Computed values

HSE06 predicts that Hf2Mo2C3 (P-1) has a D(E) averaged from about 0.4 eV below to about 0.4 eV above E_F of 0.329 states/eV per atom.
PBEsol predicts that a neutral rhodium vacancy (next to 1 Pd and 11 Rh) in PdRh₈ (No. 139) (27 atoms per supercell) has a D(E) averaged from about 0.4 eV below to about 0.4 eV above E_F of 1.468 states/eV per atom.
r2SCAN+rVV10 gives a neutral phosphorus vacancy in Ni₂LiP₂ (No. 139) (25 atoms per supercell) a D(E) averaged from about 0.4 eV below to about 0.4 eV above E_F of 0.512 states/eV per atom.
PBEsol gives La2AsSb (P63/mmc) a D(E) averaged from about 0.4 eV below to about 0.4 eV above E_F of 0.323 states/eV per atom.
GFN1-xTB (tight binding) predicts that W₂Nb₂S₅Se₃ (No. 6) has a D(E) averaged from about 0.4 eV below to about 0.4 eV above E_F of 0.759 states/eV per atom.
GAM gives a titanium substitutional on bismuth in Bi₂FeO₆ (No. 136) (1 in every 8 substituted) a D(E) averaged from about 0.4 eV below to about 0.4 eV above E_F of 0.161 states/eV per atom, a spin polarisation in the vicinity of the Fermi level of -27.63 %, a net spin magnetisation per cell of 17.18 μB and a maximum local spin moment of 3.941 μB.
r2SCAN-L predicts that NbTa₃VC₅ (No. 160) has a D(E) averaged from about 0.4 eV below to about 0.4 eV above E_F of 0.397 states/eV per atom.
vdW-DF-C09 predicts that Mg2Pd5Ag2Au3 (C2/m) has a D(E) averaged from about 0.4 eV below to about 0.4 eV above E_F of 0.366 states/eV per atom.
rev-vdW-DF2 gives a neutral zirconium vacancy in TiZr₂Ge₂ (No. 127) (30 atoms per supercell) a D(E) averaged from about 0.4 eV below to about 0.4 eV above E_F of 0.870 states/eV per atom.
SOGGA11 gives a nitrogen substitutional on carbon (site 2 of 3) in Ti₃Nb₂C₅ (No. 166) (1 in every 20 substituted) a D(E) averaged from about 0.4 eV below to about 0.4 eV above E_F of 0.303 states/eV per atom.
HSE06 gives a zinc substitutional on nickel in cubic Laves phase Ni₂Sc (dopant: Zn, 25%) a D(E) averaged from about 0.4 eV below to about 0.4 eV above E_F of 0.457 states/eV per atom.
LDA predicts that Pb₃La₅Sb (No. 193) has a D(E) averaged from about 0.4 eV below to about 0.4 eV above E_F of 0.850 states/eV per atom.